Computed values

RbBa4TaNb12O22 [I4mm] by r²SCAN -> shear modulus of elasticity 91 GPa, E 230 GPa
ZrNiBi [F-43m] by r²SCAN -> shear modulus of elasticity 45 GPa, E 120 GPa
Sr3Al(BO3)3 [R-3] by r²SCAN -> shear modulus of elasticity 59 GPa, E 149 GPa
NbMoO4 [No. 2] by r²SCAN -> shear modulus of elasticity 79 GPa, E 205 GPa
CrGeTe3 [R-3] by r2SCAN+rVV10 -> shear modulus of elasticity 19 GPa, E 47 GPa
K3Y15Sn4Se14 [No. 2] by r²SCAN -> shear modulus of elasticity 35 GPa, E 87 GPa
Pb3CdRu4O14 [R-3m] by r²SCAN -> shear modulus of elasticity 88 GPa, E 221 GPa
Ba2CaO2I2 [I4/mmm] by r²SCAN -> shear modulus of elasticity 21 GPa, E 49 GPa
KLiO [No. 129] by r²SCAN -> shear modulus of elasticity 29 GPa, E 71 GPa
Nb2FeNiSi2 [No. 26] by r²SCAN -> shear modulus of elasticity 109 GPa, E 275 GPa
PbHg10TcTe4S8 [No. 1] by r2SCAN+rVV10 -> shear modulus of elasticity 10 GPa, E 27 GPa
Ti13Ta2NbN16 [No. 123] by r²SCAN -> shear modulus of elasticity 187 GPa, E 467 GPa
MgSbF5 [P21/c] by r²SCAN -> shear modulus of elasticity 29 GPa, E 73 GPa
NiNbO3 [No. 2] by r2SCAN+rVV10 -> shear modulus of elasticity 82 GPa, E 215 GPa
CrWO4 [No. 14] by r2SCAN+U -> shear modulus of elasticity 122 GPa, E 314 GPa
ZnGa2GeN4 [No. 82] by r²SCAN -> shear modulus of elasticity 108 GPa, E 274 GPa
LiLa3SnTe3 [No. 9] by r2SCAN+rVV10 -> shear modulus of elasticity 28 GPa, E 70 GPa
Fe4CoAs3Se [No. 8] by r²SCAN -> shear modulus of elasticity 24.7 GPa, E 66.9 GPa
Th2As3S [P21/m] by r²SCAN -> shear modulus of elasticity 56 GPa, E 142 GPa
Cu2WO4 [P2/c] by r²SCAN -> shear modulus of elasticity 31 GPa, E 80 GPa
Ca2TiO4 [No. 61] by r²SCAN -> shear modulus of elasticity 68 GPa, E 177 GPa
ZrW3Re4N12 [No. 12] by GGA-PBEsol -> shear modulus of elasticity 157 GPa, E 390 GPa
Mg4Rh7As6 [No. 229] by r²SCAN -> shear modulus of elasticity 70 GPa, E 180 GPa
Na2(NO2)(NO3) [No. 5] by r²SCAN -> shear modulus of elasticity 12 GPa, E 32 GPa
Nb3Se4 [No. 176] by r²SCAN -> shear modulus of elasticity 45 GPa, E 113 GPa
RuOF2 [No. 65] by r²SCAN -> shear modulus of elasticity 27 GPa, E 68 GPa
W4SiTe8 [F-43m] by r2SCAN+rVV10 -> shear modulus of elasticity 49 GPa, E 121 GPa
YZr4N4 [No. 87] by r²SCAN -> shear modulus of elasticity 127 GPa, E 313 GPa
Li3Hf9Ni3Pd5PtAl3Sn6 [Cm] by r²SCAN -> shear modulus of elasticity 73 GPa, E 186 GPa
Sc3V7C8 [I4/m] by r²SCAN -> shear modulus of elasticity 152 GPa, E 369 GPa
Mn2Ti2F15 [No. 5] by r2SCAN+U+rVV10 -> shear modulus of elasticity 28 GPa, E 65 GPa
Ga3RhO6 [P21/c] by r²SCAN -> shear modulus of elasticity 77 GPa, E 202 GPa